With r2SCAN with HSE06 band edges + a polaron self-interaction correction, we obtain for an interstitial magnesium atom (Mgᵢ) in ferroelectric orthorhombic HfO₂ (remark: the carriers may be the host's own; a lower state may be missing; a charge may not be stable) a zero phonon line (hole capture at charge +1) of 4.86 eV, a relaxation energy (hole capture at charge +1) of 1.29 eV, a mean phonon energy (hole capture at charge +1) of 56 meV, a lower bound on the Huang Rhys factor (hole capture at charge +1) of 23.2, a classical barrier to nonradiative capture (hole capture at charge +1) of 2.46 eV and an emission width at 300 K (hole capture at charge +1) of 0.71 eV.